Computed values

Crystal & System & Method & Remark & ³¹P HFC A$_{xx}$ (principal value of smallest magnitude) [MHz] & ³¹P principal hyperfine coupling constant (intermediate in magnitude) [MHz] & Largest-magnitude principal value of the ³¹P hyperfine tensor [MHz] \\
\hline
ZB InP & vacancy–nitrogen defect pair (VP–NP), charge 0, spin 1/2, about C1 symmetry, nucleus: P with 4 In at 2.54 to 2.58 Å, 6.64 Å from the atom with the most spin & HSE06 & this charge is never the stable one; the isotropic part lacks core polarization & 62.0 & 63.1 & 84.1 \\